* CuAuO2 (space group P21/c): r²SCAN+U incompressibility 75 GPa
* Be2SnGeP4 (space group I-4, #82): DFT-r2SCAN incompressibility 84 GPa
* OsRh3In4 (space group Im-3m): r²SCAN+rVV10 incompressibility 190 GPa
* NiPt2O6 (space group C2/c, #15): r²SCAN+U incompressibility 106 GPa
* TlCuO (space group I-4m2, #119): r²SCAN+U incompressibility 29 GPa
* LiGa2Al4SnAs7 (space group R3m, #160): DFT-r2SCAN incompressibility 60 GPa
* Ta4CN (space group C2/m): DFT-r2SCAN incompressibility 281 GPa
* TlPb6BiNiSi6O21 (space group P-1): DFT-r2SCAN incompressibility 43 GPa
* hexagonal Y2O2S (space group P-3m1): DFT-r2SCAN incompressibility 127 GPa
* Ge11S14 (space group Amm2, #38): r²SCAN+D4 incompressibility 23 GPa
* In4Te2S (space group Pnnm): r²SCAN+rVV10 incompressibility 32 GPa
* MoPO4 (space group Cmcm, #63): r²SCAN+U incompressibility 117 GPa
* Cu3S4 (space group Fd-3m, #227): DFT-r2SCAN incompressibility 100 GPa
* Be2GeS4 (space group P-42m): DFT-r2SCAN incompressibility 72 GPa
* La4MgRu (space group F-43m): DFT-r2SCAN incompressibility 45 GPa
* Cu6SnO8 (space group Fm-3m, #225): r²SCAN+U incompressibility 149 GPa
* KInSb3P (space group Pnma): DFT-r2SCAN incompressibility 24 GPa
* Na3Te2Br (space group R-3c, #167): r²SCAN+rVV10 incompressibility 22 GPa
* Er2O2S (space group P-3m1, #164): DFT-r2SCAN incompressibility 137 GPa
* Hf2Zr2CuHg (space group P4/mmm, #123): DFT-r2SCAN incompressibility 113 GPa
* PbLa2S4 (space group I-42d, #122): r²SCAN+rVV10 incompressibility 73 GPa
* HeB12 (space group R-3m, #166): DFT-r2SCAN incompressibility 210 GPa
* Ca2CuWO6 (space group P-1): r²SCAN+U incompressibility 139 GPa
* YPt2B2C (space group I4/mmm, #139): DFT-r2SCAN incompressibility 216 GPa
* Ga3SiCN3 (space group Pm): DFT-r2SCAN incompressibility 205 GPa
* BaAgBiSe3 (space group P2_1/m, #11): r²SCAN+rVV10 incompressibility 42 GPa
* Ba3BiFeTi3O12 (space group R3m, #160): r²SCAN+U incompressibility 114 GPa
* K2Cu3(SeO3)4 (space group P-1, #2): DFT-r2SCAN incompressibility 21 GPa
* La4Ti2W7O27 (space group P321, #150): DFT-r2SCAN incompressibility 223 GPa
* CuMg3O4 (space group I4/mmm, #139): r²SCAN+U incompressibility 169 GPa
* Mg30ZnCrO32 (space group P4/mmm, #123): r²SCAN+U incompressibility 167 GPa
* ZnSb2 (space group I41/amd): DFT-r2SCAN incompressibility 48 GPa